* Hg5Se4Te (#119), +2% axial strain in the [001] direction: Stillinger-Weber (force field) volume 29.3 Å³/atom
* BaLaInO4 (#107): PBE volume 16.4 Å³/atom
* Pd3Cu3Sn2 (#166): MACE-MPA-0 (machine-learned potential) lowest optical phonon at the zone centre (negative if imaginary) 58.48 cm⁻¹
* PtPd2CoSi4 (#6): SevenNet-l3i5 (machine-learned potential) bulk modulus 166 GPa
* Ir2TlGe2 (#164): PBEsol density of states at the Fermi level 0.247 states/eV per atom
* La2ScAlO6 (P4/mmm), at 4.5 GPa: HSE06 computed band gap 4.38 eV
* PtMnSi (F-43m): PBE density 9.429 g/cm³, mean distance to the nearest neighbour 2.515 Å, lattice constant a 5.808 Å, mean distance from the Pt site to its 8 nearest neighbours 2.515 Å
* Ga3As2Sb (#119): PBE (remark: doubtful: the k-mesh, or the interpolation on it, may be too coarse) shear modulus (Hill average) 33.76 GPa, Young's modulus (Hill average) 84.28 GPa, elastic constant C11 105.5 GPa, elastic constant C12 22.85 GPa, elastic constant C13 39.25 GPa, elastic constant C33 88.69 GPa